LAK on r2SCAN geometries run on a-InGaZnO4 cooled at a rate of 3 × 10¹² K/s, O atom (bonded to 2 In, 1 Ga and 1 Zn; 3.16 Å from the defect) at an O vacancy holding two H (charge +2; as one H on metal and a hydroxyl; the missing O was bonded to 2 In and 1 Ga; nearest metals Ga at 1.9 Å, In at 2.0 Å, In at 2.3 Å, Ga at 3.3 Å and Zn at 3.6 Å) (remark: such values missed their lab check; a learned potential made the glass) finished: ¹⁷O quadrupole coupling constant (C_Q) = 2.54 MHz